Crystal; Symmetry; System; Method; Result
tetragonal MnFeRh4Al2; P4/mmm; substitutional Mg impurity at the Mn site (Mg_Mn), 1 in 4; PBEsol+DMFT; "largest lasting moment of a d shell in the paramagnet 3.943 μB; largest instantaneous moment of a d shell 4.053 μB"
CrMnSe4; -; neutral Mn-on-Cr antisite in a sheet, 36-atom cell; PBEsol+DMFT; "largest lasting moment of a d shell in the paramagnet 3.080 μB; largest instantaneous moment of a d shell 3.324 μB"
Y2CoNi3As4; C222; Cu substituting for Ni (5-fold site), 1 in 9; PBEsol+DMFT; "largest lasting moment of a d shell in the paramagnet 0.629 μB; largest instantaneous moment of a d shell 1.478 μB"
orthorhombic Zr2TiIr2In3 (010); Amm2; 6.4 Å film; PBEsol+DMFT; "largest lasting moment of a d shell in the paramagnet 0.141 μB; largest instantaneous moment of a d shell 1.557 μB; mass enhancement of the quasiparticles 1.041"